Calculations on the (001) surface of tetragonal YNbO4 (I41/a) (8.2 Å film) with HSE12 yield an ionization energy of 8.7 eV. Calculations on the (100) surface of Ga5PAs2Sb2 (I-4m2) (4.1 Å film) with DFT (r2SCAN) yield an ionization energy of 5.0 eV.